Calculated properties

At the r²SCAN with half a core hole level, an O atom (neighbours Ga at 1.87 Å (which has 4 O), Ga at 1.88 Å (4 O), Ga at 1.91 Å (4 O)) in amorphous gallium-zinc oxide (1:2 Ga:Zn) (quenched sample no. 3, free of defects, convolved with a 1 eV broadening function, energies calibrated on the observed peak of ZnO) (remark: not checked against measurements; a learned potential made the glass) shows a maximum cross-section σ<sub>max</sub> of the 1st of 2 O K-edge absorption peaks of 1.62 Mb and a maximum cross-section σ<sub>max</sub> of O K-edge absorption peak 2 of 2 of 0.38 Mb. According to r²SCAN with a full core hole, an O atom (neighbours Ga at 1.90 Å (which has 4 O), In at 2.10 Å (5 O), In at 2.21 Å (5 O)) in amorphous indium-gallium oxide (2:1 In:Ga) (quenched sample no. 3, free of defects, convolved with a 1 eV broadening function, energies calibrated on the observed peak of ZnO) (remark: not checked against measurements; a learned potential made the glass) has a maximum cross-section σ<sub>max</sub> of the 1st of 2 O K-edge absorption peaks of 0.93 Mb and a maximum cross-section σ<sub>max</sub> of O K-edge absorption peak 2 of 2 of 0.82 Mb. At the LAK with a full core hole on r²SCAN geometries level, an O atom (of a hydroxyl; neighbours In at 2.13 Å (which has 5 O), Zn at 2.25 Å (4 O), In at 2.28 Å (6 O); H at 1.018 Å; 1.02 Å from the defect) at interstitial H (charge +1; as a hydroxyl; nearest metals In at 2.5 Å, In at 2.6 Å, Zn at 2.7 Å, In at 2.8 Å and Zn at 2.9 Å) in amorphous In-Zn oxide (In:Zn = 2:1) (1 eV broadening, energy scale calibrated to ZnO's measured peak) (remark: not checked against measurements; a learned potential made the glass) shows a maximum cross-section σ<sub>max</sub> of the 1st of 2 O K-edge absorption peaks of 0.86 Mb and a maximum cross-section σ<sub>max</sub> of O K-edge absorption peak 2 of 2 of 1.30 Mb. According to r²SCAN with half a core hole, an O atom (neighbours Zn at 1.97 Å (which has 4 O), Zn at 2.07 Å (5 O), In at 2.08 Å (5 O), In at 2.29 Å (5 O); 2.93 Å from the defect) at an O vacancy (charge 0; the missing O was bonded to 1 In and 3 Zn; nearest metals Zn at 1.7 Å, Zn at 1.8 Å, In at 2.2 Å, Zn at 2.7 Å and In at 3.0 Å) in amorphous indium-zinc oxide (1:2 In:Zn) (spectrum broadened by 1 eV, photon energies calibrated using the experimental ZnO peak) (remark: not checked against measurements; a learned potential made the glass; it may ionize in a larger cell; includes a lasting rearrangement of the glass) has a maximum cross-section σ<sub>max</sub> of the 1st of 2 O K-edge absorption peaks of 0.71 Mb and a maximum cross-section σ<sub>max</sub> of O K-edge absorption peak 2 of 2 of 1.09 Mb. According to LAK with a full core hole on r²SCAN geometries, an O atom (neighbours Ga at 1.92 Å (which has 5 O), Zn at 1.98 Å (5 O), In at 2.08 Å (6 O)) in a-InGaZnO<sub>4</sub> (cooling rate 270 K/ps) (quenched sample no. 8, free of defects, convolved with a 1 eV broadening function, energies calibrated on the observed peak of ZnO) (remark: not checked against measurements; a learned potential made the glass) has a maximum cross-section σ<sub>max</sub> of the 1st of 4 O K-edge absorption peaks of 0.82 Mb, a maximum cross-section σ<sub>max</sub> of O K-edge absorption peak 2 of 4 of 0.83 Mb, an O K-edge absorption cross section at the 3rd of 4 peaks of 0.77 Mb and an O K-edge NEXAFS peak height (absolute cross section, 4th of 4 peaks) of 0.60 Mb. At the r²SCAN with half a core hole level, an O atom (neighbours Zn at 1.90 Å (which has 3 O), Zn at 1.91 Å (3 O), Zn at 1.98 Å (5 O), In at 2.23 Å (5 O); 3.08 Å from the defect) at an O vacancy (charge +2; the missing O was bonded to 4 Zn; nearest metals Zn at 2.5 Å, Zn at 2.6 Å, Zn at 2.6 Å, Zn at 2.9 Å and Zn at 3.0 Å) in amorphous In-Ga-Zn-O (In:Ga:Zn = 5:1:6) (spectrum broadened by 1 eV, photon energies calibrated using the experimental ZnO peak) (remark: not checked against measurements; a learned potential made the glass) shows a maximum cross-section σ<sub>max</sub> of the 1st of 4 O K-edge absorption peaks of 0.92 Mb, a maximum cross-section σ<sub>max</sub> of O K-edge absorption peak 2 of 4 of 0.96 Mb, an O K-edge absorption cross section at the 3rd of 4 peaks of 0.85 Mb and an O K-edge NEXAFS peak height (absolute cross section, 4th of 4 peaks) of 0.62 Mb. According to r²SCAN with half a core hole, an O atom (neighbours Ga at 1.87 Å (which has 4 O), Ga at 1.88 Å (4 O), Ga at 2.07 Å (5 O)) in amorphous gallium-zinc oxide (1:1 Ga:Zn) (quenched sample no. 4, free of defects, convolved with a 1 eV broadening function, energies calibrated on the observed peak of ZnO) (remark: not checked against measurements; a learned potential made the glass) has a σ<sub>abs</sub> at the only O K-edge peak of 1.56 Mb. At the r²SCAN with a full core hole level, an O atom (neighbours Zn at 1.89 Å (which has 3 O), Zn at 1.96 Å (4 O), Zn at 2.00 Å (4 O), Zn at 2.10 Å (4 O); 2.46 Å from the defect) at an O vacancy (charge +2; the missing O was bonded to 1 In, 1 Ga and 2 Zn; nearest metals Ga at 1.9 Å, Zn at 2.3 Å, Zn at 2.3 Å, In at 2.8 Å and Zn at 3.4 Å) in amorphous In-Ga-Zn-O (In:Ga:Zn = 1:3:2) (spectrum broadened by 1 eV, photon energies calibrated using the experimental ZnO peak) (remark: not checked against measurements; a learned potential made the glass) shows a maximum cross-section σ<sub>max</sub> of the 1st of 4 O K-edge absorption peaks of 0.99 Mb, a maximum cross-section σ<sub>max</sub> of O K-edge absorption peak 2 of 4 of 0.97 Mb, an O K-edge absorption cross section at the 3rd of 4 peaks of 0.47 Mb and an O K-edge NEXAFS peak height (absolute cross section, 4th of 4 peaks) of 0.41 Mb. According to r²SCAN with a full core hole, an O atom (neighbours Ga at 1.88 Å (which has 4 O), Ga at 1.98 Å (5 O), In at 2.20 Å (5 O), In at 2.61 Å (5 O); 2.25 Å from the defect) at an O vacancy (charge 0; the missing O was bonded to 3 In and 1 Ga; nearest metals In at 1.7 Å, In at 2.0 Å, In at 2.4 Å, Ga at 2.4 Å and Ga at 3.4 Å) in amorphous indium-gallium oxide (1:1 In:Ga) (spectrum broadened by 1 eV, photon energies calibrated using the experimental ZnO peak) (remark: not checked against measurements; a learned potential made the glass) has a maximum cross-section σ<sub>max</sub> of the 1st of 3 O K-edge absorption peaks of 0.84 Mb, a maximum cross-section σ<sub>max</sub> of O K-edge absorption peak 2 of 3 of 1.01 Mb and an O K-edge absorption cross section at the 3rd of 3 peaks of 0.34 Mb. At the r²SCAN with half a core hole level, an O atom (neighbours Ga at 1.83 Å (which has 5 O), Zn at 2.09 Å (5 O), In at 2.10 Å (6 O)) in amorphous In-Ga-Zn-O (In:Ga:Zn = 2:3:1) (quenched sample no. 5, free of defects, convolved with a 1 eV broadening function, energies calibrated on the observed peak of ZnO) (remark: not checked against measurements; a learned potential made the glass) shows a maximum cross-section σ<sub>max</sub> of the 1st of 3 O K-edge absorption peaks of 1.12 Mb, a maximum cross-section σ<sub>max</sub> of O K-edge absorption peak 2 of 3 of 0.71 Mb and an O K-edge absorption cross section at the 3rd of 3 peaks of 0.71 Mb. At the r²SCAN with half a core hole level, an O atom (neighbours Ga at 1.90 Å (which has 4 O), Ga at 1.93 Å (4 O), Zn at 2.04 Å (4 O), In at 2.33 Å (5 O); 3.16 Å from the defect) at an O vacancy (charge 0; the missing O was bonded to 2 In and 2 Zn; nearest metals In at 1.5 Å, Zn at 1.8 Å, Zn at 2.2 Å, Ga at 3.0 Å and In at 3.1 Å) in amorphous In-Ga-Zn-O (In:Ga:Zn = 1:1:4) (spectrum broadened by 1 eV, photon energies calibrated using the experimental ZnO peak) (remark: not checked against measurements; a learned potential made the glass) shows a maximum cross-section σ<sub>max</sub> of the 1st of 2 O K-edge absorption peaks of 1.05 Mb and a maximum cross-section σ<sub>max</sub> of O K-edge absorption peak 2 of 2 of 1.08 Mb. According to r²SCAN with half a core hole, an O atom (of a hydroxyl; neighbours Ga at 1.84 Å (which has 4 O), Ga at 1.89 Å (5 O); H at 1.044 Å; 1.04 Å from the defect) at interstitial H (charge +1; as a hydroxyl; nearest metals Ga at 2.3 Å, Ga at 2.4 Å, Zn at 2.4 Å, Ga at 2.7 Å and Ga at 2.8 Å) in amorphous gallium-zinc oxide (5:1 Ga:Zn) (spectrum broadened by 1 eV, photon energies calibrated using the experimental ZnO peak) (remark: not checked against measurements; a learned potential made the glass) has a maximum cross-section σ<sub>max</sub> of the 1st of 2 O K-edge absorption peaks of 1.49 Mb and a maximum cross-section σ<sub>max</sub> of O K-edge absorption peak 2 of 2 of 1.55 Mb. According to r²SCAN with half a core hole, an O atom (neighbours Ga at 1.79 Å (which has 4 O), Zn at 1.92 Å (4 O), Zn at 1.93 Å (4 O)) in amorphous Ga-Zn oxide (Ga:Zn = 1:5) (defect-free, quenched sample 2, 1 eV broadening, energy scale calibrated to ZnO's measured peak) (remark: not checked against measurements; a learned potential made the glass) has a maximum cross-section σ<sub>max</sub> of the 1st of 2 O K-edge absorption peaks of 1.30 Mb and a maximum cross-section σ<sub>max</sub> of O K-edge absorption peak 2 of 2 of 0.53 Mb. At the LAK with a full core hole on r²SCAN geometries level, an O atom (neighbours In at 2.11 Å (which has 4 O), In at 2.15 Å (6 O), In at 2.18 Å (5 O), In at 2.38 Å (6 O)) in amorphous indium-zinc oxide (5:1 In:Zn) (quenched sample no. 1, free of defects, convolved with a 1 eV broadening function, energies calibrated on the observed peak of ZnO) (remark: not checked against measurements; a learned potential made the glass) shows a maximum cross-section σ<sub>max</sub> of the 1st of 2 O K-edge absorption peaks of 1.12 Mb and a maximum cross-section σ<sub>max</sub> of O K-edge absorption peak 2 of 2 of 0.79 Mb. At the LAK with a full core hole on r²SCAN geometries level, an O atom (neighbours Ga at 1.85 Å (which has 4 O), In at 2.15 Å (5 O), In at 2.28 Å (6 O)) in amorphous In-Ga-Zn-O (In:Ga:Zn = 3:2:1) (quenched sample no. 6, free of defects, convolved with a 1 eV broadening function, energies calibrated on the observed peak of ZnO) (remark: not checked against measurements; a learned potential made the glass) shows a maximum cross-section σ<sub>max</sub> of the 1st of 2 O K-edge absorption peaks of 1.14 Mb and a maximum cross-section σ<sub>max</sub> of O K-edge absorption peak 2 of 2 of 0.88 Mb. At the r²SCAN with half a core hole level, an O atom (neighbours Ga at 1.92 Å (which has 4 O), Ga at 2.00 Å (4 O), Zn at 2.06 Å (4 O), Zn at 2.26 Å (4 O); 2.39 Å from the defect) at an O vacancy (charge +2; the missing O was bonded to 1 Ga and 3 Zn; nearest metals Ga at 2.0 Å, Zn at 2.1 Å, Zn at 2.7 Å, Zn at 2.8 Å and Ga at 3.4 Å) in amorphous In-Ga-Zn-O (In:Ga:Zn = 1:3:6) (spectrum broadened by 1 eV, photon energies calibrated using the experimental ZnO peak) (remark: not checked against measurements; a learned potential made the glass) shows a maximum cross-section σ<sub>max</sub> of the 1st of 3 O K-edge absorption peaks of 1.50 Mb, a maximum cross-section σ<sub>max</sub> of O K-edge absorption peak 2 of 3 of 0.43 Mb and an O K-edge absorption cross section at the 3rd of 3 peaks of 0.44 Mb. At the r²SCAN with a full core hole level, an O atom (of a hydroxyl; neighbours Zn at 2.03 Å (which has 5 O), In at 2.27 Å (6 O), In at 2.36 Å (5 O); H at 0.984 Å; 0.98 Å from the defect) at interstitial H (charge +1; as a hydroxyl; nearest metals Zn at 2.5 Å, Zn at 2.6 Å, Zn at 2.6 Å, In at 2.6 Å and In at 2.8 Å) in amorphous indium-zinc oxide (1:1 In:Zn) (spectrum broadened by 1 eV, photon energies calibrated using the experimental ZnO peak) (remark: not checked against measurements; a learned potential made the glass) shows a maximum cross-section σ<sub>max</sub> of the 1st of 3 O K-edge absorption peaks of 0.87 Mb, a maximum cross-section σ<sub>max</sub> of O K-edge absorption peak 2 of 3 of 0.96 Mb and an O K-edge absorption cross section at the 3rd of 3 peaks of 1.11 Mb. According to LAK with a full core hole on r²SCAN geometries, an O atom (neighbours Ga at 1.98 Å (which has 5 O), Zn at 2.00 Å (4 O), In at 2.10 Å (5 O), Zn at 2.13 Å (5 O)) in amorphous In-Ga-Zn-O (In:Ga:Zn = 2:1:2) (quenched sample no. 6, free of defects, convolved with a 1 eV broadening function, energies calibrated on the observed peak of ZnO) (remark: not checked against measurements; a learned potential made the glass) has a maximum cross-section σ<sub>max</sub> of the 1st of 3 O K-edge absorption peaks of 1.07 Mb, a maximum cross-section σ<sub>max</sub> of O K-edge absorption peak 2 of 3 of 0.62 Mb and an O K-edge absorption cross section at the 3rd of 3 peaks of 0.38 Mb. According to r²SCAN with a full core hole, an O atom (neighbours Ga at 1.83 Å (which has 4 O), Ga at 1.85 Å (4 O), Zn at 2.14 Å (4 O); 3.19 Å from the defect) at an O vacancy (charge 0; the missing O was bonded to 1 In and 2 Zn; nearest metals Zn at 1.9 Å, Zn at 2.0 Å, Ga at 2.7 Å, In at 2.7 Å and Zn at 3.5 Å) in amorphous In-Ga-Zn-O (In:Ga:Zn = 1:1:2) (spectrum broadened by 1 eV, photon energies calibrated using the experimental ZnO peak) (remark: not checked against measurements; a learned potential made the glass) has a maximum cross-section σ<sub>max</sub> of the 1st of 3 O K-edge absorption peaks of 1.22 Mb, a maximum cross-section σ<sub>max</sub> of O K-edge absorption peak 2 of 3 of 0.63 Mb and an O K-edge absorption cross section at the 3rd of 3 peaks of 0.47 Mb. At the r²SCAN with a full core hole level, an O atom (neighbours Ga at 1.85 Å (which has 4 O), Zn at 1.99 Å (4 O), Zn at 2.05 Å (4 O), Zn at 2.06 Å (4 O)) in amorphous In-Ga-Zn-O (In:Ga:Zn = 2:1:3) (quenched sample no. 3, free of defects, convolved with a 1 eV broadening function, energies calibrated on the observed peak of ZnO) (remark: not checked against measurements; a learned potential made the glass) shows a maximum cross-section σ<sub>max</sub> of the 1st of 2 O K-edge absorption peaks of 1.44 Mb and a maximum cross-section σ<sub>max</sub> of O K-edge absorption peak 2 of 2 of 1.13 Mb. According to r²SCAN with a full core hole, an O atom (neighbours Ga at 1.91 Å (which has 3 O), Zn at 1.94 Å (4 O), Zn at 2.11 Å (4 O), Zn at 2.13 Å (4 O); 2.37 Å from the defect) at an O vacancy (charge 0; the missing O was bonded to 2 Ga and 1 Zn; nearest metals Ga at 1.4 Å, Ga at 1.5 Å, Zn at 2.1 Å, Zn at 3.1 Å and Ga at 3.1 Å) in amorphous gallium-zinc oxide (2:1 Ga:Zn) (spectrum broadened by 1 eV, photon energies calibrated using the experimental ZnO peak) (remark: not checked against measurements; a learned potential made the glass) has a maximum cross-section σ<sub>max</sub> of the 1st of 3 O K-edge absorption peaks of 1.01 Mb, a maximum cross-section σ<sub>max</sub> of O K-edge absorption peak 2 of 3 of 1.27 Mb and an O K-edge absorption cross section at the 3rd of 3 peaks of 0.61 Mb. According to r²SCAN with a full core hole, an O atom (neighbours Ga at 1.84 Å (which has 4 O), Ga at 1.89 Å (5 O), Ga at 2.11 Å (5 O)) in amorphous indium-gallium oxide (1:2 In:Ga) (quenched sample no. 7, free of defects, convolved with a 1 eV broadening function, energies calibrated on the observed peak of ZnO) (remark: not checked against measurements; a learned potential made the glass) has a maximum cross-section σ<sub>max</sub> of the 1st of 3 O K-edge absorption peaks of 1.14 Mb, a maximum cross-section σ<sub>max</sub> of O K-edge absorption peak 2 of 3 of 1.03 Mb and an O K-edge absorption cross section at the 3rd of 3 peaks of 0.37 Mb. According to LAK with a full core hole on r²SCAN geometries, an O atom (neighbours Ga at 1.79 Å (which has 4 O), In at 2.00 Å (4 O); 2.5 Å from the defect) at an O vacancy (charge +2; the missing O was bonded to 4 Ga; nearest metals Ga at 2.2 Å, Ga at 2.3 Å, Ga at 3.1 Å, Ga at 3.1 Å and Ga at 3.1 Å) in amorphous indium-gallium oxide (1:5 In:Ga) (spectrum broadened by 1 eV, photon energies calibrated using the experimental ZnO peak) (remark: not checked against measurements; a learned potential made the glass; includes a lasting rearrangement of the glass) has a maximum cross-section σ<sub>max</sub> of the 1st of 4 O K-edge absorption peaks of 0.46 Mb, a maximum cross-section σ<sub>max</sub> of O K-edge absorption peak 2 of 4 of 0.71 Mb, an O K-edge absorption cross section at the 3rd of 4 peaks of 0.72 Mb and an O K-edge NEXAFS peak height (absolute cross section, 4th of 4 peaks) of 0.69 Mb. According to r²SCAN with half a core hole, an O atom (neighbours Ga at 1.82 Å (which has 4 O), Ga at 1.88 Å (5 O), Zn at 2.06 Å (5 O)) in amorphous In-Ga-Zn-O (In:Ga:Zn = 1:4:1) (quenched sample no. 8, free of defects, convolved with a 1 eV broadening function, energies calibrated on the observed peak of ZnO) (remark: not checked against measurements; a learned potential made the glass) has a maximum cross-section σ<sub>max</sub> of the 1st of 2 O K-edge absorption peaks of 1.08 Mb and a maximum cross-section σ<sub>max</sub> of O K-edge absorption peak 2 of 2 of 1.22 Mb. According to LAK with a full core hole on r²SCAN geometries, an O atom (neighbours Zn at 1.95 Å (which has 4 O), Zn at 2.14 Å (4 O), In at 2.16 Å (5 O), In at 2.25 Å (5 O); 2.63 Å from the defect) at an O vacancy (charge 0; the missing O was bonded to 1 In and 3 Zn; nearest metals In at 1.7 Å, Zn at 2.0 Å, Zn at 2.3 Å, Zn at 2.5 Å and Zn at 3.4 Å) in amorphous In-Ga-Zn-O (In:Ga:Zn = 3:1:2) (spectrum broadened by 1 eV, photon energies calibrated using the experimental ZnO peak) (remark: not checked against measurements; a learned potential made the glass; it may ionize in a larger cell) has a maximum cross-section σ<sub>max</sub> of the 1st of 3 O K-edge absorption peaks of 0.89 Mb, a maximum cross-section σ<sub>max</sub> of O K-edge absorption peak 2 of 3 of 0.75 Mb and an O K-edge absorption cross section at the 3rd of 3 peaks of 0.56 Mb. At the LAK with a full core hole on r²SCAN geometries level, an O atom (of a hydroxyl; neighbours Ga at 1.99 Å (which has 5 O), Zn at 2.25 Å (4 O), In at 2.28 Å (6 O); H at 1.003 Å; 1.0 Å from the defect) at interstitial H (charge +1; as a hydroxyl; nearest metals Zn at 2.3 Å, In at 2.4 Å, Ga at 2.6 Å, In at 2.6 Å and Ga at 2.8 Å) in amorphous In-Ga-Zn-O (In:Ga:Zn = 1:2:1) (spectrum broadened by 1 eV, photon energies calibrated using the experimental ZnO peak) (remark: not checked against measurements; a learned potential made the glass) shows a maximum cross-section σ<sub>max</sub> of the 1st of 3 O K-edge absorption peaks of 1.13 Mb, a maximum cross-section σ<sub>max</sub> of O K-edge absorption peak 2 of 3 of 1.33 Mb and an O K-edge absorption cross section at the 3rd of 3 peaks of 0.46 Mb. At the LAK with a full core hole on r²SCAN geometries level, an O atom (neighbours Zn at 2.02 Å (which has 5 O), Zn at 2.05 Å (5 O), In at 2.20 Å (6 O), In at 2.26 Å (5 O)) in amorphous indium-zinc oxide (1:5 In:Zn) (quenched sample no. 2, free of defects, convolved with a 1 eV broadening function, energies calibrated on the observed peak of ZnO) (remark: not checked against measurements; a learned potential made the glass) shows a maximum cross-section σ<sub>max</sub> of the 1st of 2 O K-edge absorption peaks of 0.96 Mb and a maximum cross-section σ<sub>max</sub> of O K-edge absorption peak 2 of 2 of 0.77 Mb. According to r²SCAN with half a core hole, an O atom (neighbours Ga at 1.91 Å (which has 4 O), Zn at 2.03 Å (4 O), In at 2.11 Å (4 O), In at 2.22 Å (5 O); 2.43 Å from the defect) at an O vacancy (charge +2; the missing O was bonded to 2 In, 1 Ga and 1 Zn; nearest metals In at 2.0 Å, Zn at 2.3 Å, Ga at 2.3 Å, In at 2.7 Å and In at 3.4 Å) in amorphous In-Ga-Zn-O (In:Ga:Zn = 4:2:3) (spectrum broadened by 1 eV, photon energies calibrated using the experimental ZnO peak) (remark: not checked against measurements; a learned potential made the glass; the structure isn't a minimum in HSE06) has a maximum cross-section σ<sub>max</sub> of the 1st of 2 O K-edge absorption peaks of 1.10 Mb and a maximum cross-section σ<sub>max</sub> of O K-edge absorption peak 2 of 2 of 0.68 Mb. At the r²SCAN with half a core hole level, an O atom (neighbours Ga at 1.82 Å (which has 4 O), Ga at 1.89 Å (5 O), In at 2.25 Å (6 O)) in amorphous In-Ga-Zn oxide (In:Ga:Zn = 3:1:1) (defect-free, quenched sample 7, 1 eV broadening, energy scale calibrated to ZnO's measured peak) (remark: not checked against measurements; a learned potential made the glass) shows a maximum cross-section σ<sub>max</sub> of the 1st of 3 O K-edge absorption peaks of 1.06 Mb, a maximum cross-section σ<sub>max</sub> of O K-edge absorption peak 2 of 3 of 0.89 Mb and an O K-edge absorption cross section at the 3rd of 3 peaks of 0.98 Mb. According to LAK with a full core hole on r²SCAN geometries, an O atom (neighbours In at 2.03 Å (which has 5 O), In at 2.07 Å (6 O), In at 2.17 Å (6 O)) in amorphous In2O3 (defect-free, quenched sample 7, 1 eV broadening, energy scale calibrated to ZnO's measured peak) (remark: not checked against measurements; a learned potential made the glass) has a maximum cross-section σ<sub>max</sub> of the 1st of 3 O K-edge absorption peaks of 0.91 Mb, a maximum cross-section σ<sub>max</sub> of O K-edge absorption peak 2 of 3 of 0.72 Mb and an O K-edge absorption cross section at the 3rd of 3 peaks of 0.51 Mb.